* CoSr2I6 (space group C2/m): rVV10 magnetization M 0.33 μ_B/atom
* Al4NP2Sb (space group P-4m2): LDA V/N 18.6 Å3/atom
* Li2PbSe3 (space group Imm2): r2SCAN enthalpy of formation -0.82 eV/atom
* Pb4Ge3Sn (space group Cm): revTPSS computed energy band gap 0.00 eV
* ScSeCl (space group P63mc): rVV10 ω_max(Γ) of the simulation cell 317.2 cm-1
* TaNbMoAl (space group P4mm): HSE06 enthalpy of formation -0.23 eV/atom
* Ga4AlP4As (space group Imm2): PET-OMat-S (machine-learned potential) V/N 21.4 Å3/atom
* KAlSi (space group P63/mmc): PET-OMat-S+D3(BJ) (machine-learned potential) V/N 27.5 Å3/atom
* HfTiNi6 (space group Cmmm): LDA density of states within about 0.2 eV of the Fermi energy 0.715 states/eV per atom
* orthorhombic gallium sesquiselenide (space group Imm2): PBEsol (remark: without LO-TO splitting) top zone-centre optical mode 275 cm-1
* PdAgO2 (space group Pmmm), under biaxial strain of -2% in the (001) plane: BEEF-vdW density of states within about 0.2 eV of the Fermi energy 0.528 states/eV per atom, mean magnitude of the group velocity on the Fermi surface 2.897 10⁵ m/s, energy relative to the unstrained structure 5.076 meV/atom, average in-plane stress (tensile positive) -2.615 GPa
* InGa3N3As (space group P3m1): PET-OMAD-S (machine-learned potential) elastic tensor component C44 48.16 GPa, VRH Poisson's ratio 0.319, Vickers hardness HV from an empirical formula 7.335 GPa, longitudinal sound speed in the polycrystalline material 5.450 km s⁻¹, speed of sound (shear waves, polycrystal) 2.807 km s⁻¹, Debye temperature from elastic constants 380.8 K